At the r2SCAN meta-GGA level, Ru replacing Y in Y2BiO2 [I4/mmm] (1/10 substitution) (remark: doubtful: differences from other cells or methods may come from unequal k-meshes, smearings or other settings) shows a maximum local spin moment of 1.556 Bohr magnetons.

At the PET-OMAD-S (machine-learned potential) level, Zr replacing Ba (7-fold site) in Ba3Zn3Ga [P-1] (1/12 substitution) shows a substitution energy of 1.48 eV.

According to DFT (PBEsol), Ti replacing vanadium in VTaO4 [I-4m2] (1/5 substitution) has a near-Fermi-level density of states (DOS, window half-width ≈ 0.4 eV) of 0.448 states/eV per atom, a spin polarization ratio near the Fermi energy of 85.47 %, a net μ_spin per cell of 8.402 Bohr magnetons and a maximum local spin moment of 1.606 Bohr magnetons.

At the r2SCAN meta-GGA level, ZrCuSi(0 0 1) [Pnma] (thickness t = 7.2 Å) shows a WF of 3.35 eV.

According to r2SCAN meta-GGA, Ba2HgP2 [Cmc21] has a formation enthalpy of -0.99 eV atom⁻¹.

According to HSE06 hybrid DFT, Zr substituting for Mo (6-fold site) in Mo5Si3 [C2/c] (1 in 20) has a near-Fermi-level density of states (DOS, window half-width ≈ 0.4 eV) of 0.451 states/eV per atom.

At the HISS level, KCuTe(11-20) [P-6m2] (thickness t = 15.4 Å) (remark: doubtful: it includes the strain energy of another functional's geometry) shows an E_surf of 0.36 J/m².

According to HSE06 hybrid DFT, the (111) surface of YbPb3 [Pm-3m] (11.1 Å film) (remark: doubtful) has a near-Fermi-level density of states (DOS, window half-width ≈ 0.2 eV) of 0.341 states/eV per atom.

At the DFT-LDA level, Au replacing Rh in Rh4GaAl3 [P4/mmm] (1/16 substitution) shows a near-Fermi-level density of states (DOS, window half-width ≈ 0.4 eV) of 0.458 states/eV per atom.

According to PET-OMAD-S (machine-learned potential), Ta4Mo2Zn3Ga [Amm2] has a formation enthalpy of -0.01 eV atom⁻¹.

According to v2-sregTM, Zr2Zn3 [P4/mbm] has a near-Fermi-level density of states (DOS, window half-width ≈ 0.2 eV) of 0.365 states/eV per atom.

At the r2SCAN meta-GGA level, a neutral Sn vacancy (site 3 of 3) in Sr2MgGa3Sn4 [P-4m2] (30-atom cell) (remark: doubtful: a label or description may not fit the structure that was computed) shows a near-Fermi-level density of states (DOS, window half-width ≈ 0.4 eV) of 0.385 states/eV per atom.

According to LDA+U, the (110) surface of NdCu2In [Fm-3m] (4.7 Å film) (remark: doubtful: it includes the strain energy of another functional's geometry) has an E_surf of 0.74 J/m².

According to HSE12s, NiCu5Al6(0 1 0) [Cmmm] (thickness t = 12.3 Å) has a calculated energy band gap of 0.00 eV.

At the r2SCAN-L level, V3P [I-4] shows a near-Fermi-level density of states (DOS, window half-width ≈ 0.4 eV) of 0.858 states/eV per atom.

According to PBEsol+DMFT, Sc2VIr5B2 [P4/mbm] has a highest long-lived on-site d-electron moment in the paramagnetic (PM) phase of 0.750 Bohr magnetons and a largest instantaneous d-electron local moment of 1.919 Bohr magnetons.

At the r2SCAN meta-GGA level, the (010) surface of La2NiGaSi2 [Imm2] (6.3 Å film) shows a WF of 3.34 eV.

According to HSE06 hybrid DFT, MoGeSi(1 0 1) [P4/nmm] (thickness t = 12.4 Å) (remark: doubtful: it includes the strain energy of another functional's geometry) has an E_surf of 2.34 J/m².

According to DFT (PBEsol), Rh2CoSe6(1 1 0) [C2/m] (thickness t = 7.2 Å) has a calculated energy band gap of 0.00 eV.

According to r2SCAN+D3(BJ), TiVSnS6 [R3] has a mean atomic volume of 20.1 A^3/atom.

At the r2SCAN meta-GGA level, In2Ga6As6BiP [Pm] shows a mass per unit volume of 5.578 g cm⁻³, a mean nearest-neighbour distance of 2.479 angstrom, a unit cell dimension a of 7.152 angstrom, a cell length b of 4.111 angstrom, a lattice parameter c of 13.75 angstrom and a conventional-cell β of 99.93 deg.

According to HSE06 hybrid DFT, a neutral vacancy on the Cu sublattice in Cu2In3 [P-3m1] (30 atoms per supercell) has a near-Fermi-level density of states (DOS, window half-width ≈ 0.4 eV) of 0.304 states/eV per atom.

At the AM05 level, MgHg2Zn2Te5(11-20) [R3m] (thickness t = 8.9 Å) shows a calculated direct band gap of 1.559 eV.

According to vdW-DF3-opt2, MgGa8 [I4/mmm] has a calculated energy band gap of 0.00 eV.